PBE predicts that L12 NbRu₃ has a ρ of 11.14 g/cm3, a decomposition energy (negative if stable) of -38 meV per atom, an atomisation energy per atom of 6.95 eV/atom and an electronic DOS g(EF) of 1.11 per eV per atom.
r2SCAN+rVV10 predicts that PbBeF4 [P21/m] has a ρ of 5.79 g/cm3, a decomposition energy (negative if stable) of 26 meV per atom and an atomisation energy per atom of 4.83 eV/atom.